Computed values

LuSe, (110) film, about 10 Å thick, with Pb for the outermost Lu by PBEsol → mean distance to the nearest neighbour 2.785 Å, height between the outermost atoms 9.877 Å, distance from a replaced site to the nearest atom of the rest of the film 2.948 Å
KO$_{3}$Br(11$\bar{2}$0) surface (R3m), 17.8 Å thick layer by r2SCAN → mean distance to the nearest neighbour 1.888 Å, distance between the film's outermost nuclei 16.75 Å, shortest distance between two atoms 1.657 Å
NaTl, (001)-oriented film, t ≈ 8 Å, outermost Na atoms replaced with Ag by PBEsol → mean distance to the nearest neighbour 2.995 Å, height between the outermost atoms 5.873 Å, distance from a replaced site to the nearest atom of the rest of the film 2.899 Å
Mg2ZnSTe2 (P3m1), (11-20) surface, 4.3 Å film by PBE → mean distance to the nearest neighbour 2.514 Å, distance between the film's outermost nuclei 3.035 Å, shortest distance between two atoms 2.290 Å
Fe$_{3}$Co(010) surface (Cmmm), 8.1 Å thick layer by PBE → mean distance to the nearest neighbour 2.427 Å, distance between the film's outermost nuclei 6.081 Å, shortest distance between two atoms 2.373 Å
HfTiSi$_{2}$(010) surface (Pmc2$_{1}$), 5.1 Å thick layer by PBEsol → mean distance to the nearest neighbour 2.498 Å, distance between the film's outermost nuclei 4.250 Å, shortest distance between two atoms 2.378 Å
WMo(010) surface (Cmmm), 6.7 Å thick layer by PBE → mean distance to the nearest neighbour 2.689 Å, distance between the film's outermost nuclei 4.359 Å, shortest distance between two atoms 2.673 Å
Ag$_{2}$CuAl(11$\bar{2}$0) surface (P3m1), 8.5 Å thick layer by PBEsol → mean distance to the nearest neighbour 2.546 Å, distance between the film's outermost nuclei 7.149 Å, shortest distance between two atoms 2.391 Å
LaNi$_{2}$SnSi(100) surface (I4mm), 8.5 Å thick layer by PBE → mean distance to the nearest neighbour 2.436 Å, distance between the film's outermost nuclei 7.188 Å, shortest distance between two atoms 2.242 Å
FeTeS(100) surface (Pmn2$_{1}$), 7.2 Å thick layer by PBEsol (remark: doubtful) → mean distance to the nearest neighbour 2.222 Å, distance between the film's outermost nuclei 5.786 Å, shortest distance between two atoms 2.093 Å
wolframite InTaO4 (P2/c), (010) surface, 11.6 Å film by r2SCAN → mean distance to the nearest neighbour 1.948 Å, distance between the film's outermost nuclei 10.21 Å, shortest distance between two atoms 1.876 Å
HfZrCN(11$\bar{2}$0) surface (R3m), 4.9 Å thick layer by PBEsol → mean distance to the nearest neighbour 2.204 Å, distance between the film's outermost nuclei 3.293 Å, shortest distance between two atoms 2.147 Å
AlBNSb(11$\bar{2}$0) surface (R3m), 6.8 Å thick layer by PBEsol → mean distance to the nearest neighbour 1.774 Å, distance between the film's outermost nuclei 6.215 Å, shortest distance between two atoms 1.422 Å
InAlN$_{2}$(100) surface (Pna2$_{1}$), 14.4 Å thick layer by PBE → mean distance to the nearest neighbour 1.933 Å, distance between the film's outermost nuclei 12.61 Å, shortest distance between two atoms 1.773 Å
B1 ZrN(001) surface, 11.4 Å thick layer by r2SCAN → mean distance to the nearest neighbour 2.249 Å, distance between the film's outermost nuclei 9.293 Å, shortest distance between two atoms 2.180 Å
Hf$_{4}$CN$_{2}$(100) surface (I$\bar{4}$m2), 4.5 Å thick layer by PBEsol → mean distance to the nearest neighbour 2.211 Å, distance between the film's outermost nuclei 2.563 Å, shortest distance between two atoms 2.151 Å